Computed values

compound  symmetry  system  method  lowest zone-center optical phonon frequency (negative if imaginary) [1/cm]  mean clamped-ion dielectric constant  zero-frequency electronic refractive index (directional average)  signed birefringence (n$_{ε}$ − n$_{ω}$)  measured
CsCl-type KH  Pm$\bar{3}$m  +1.2% (001) biaxial strain  LDA  461.0  3.385  1.840  -0.005  unstrained KH (Fm-3m): refractive index 1.453 (at 589 nm, 298 K)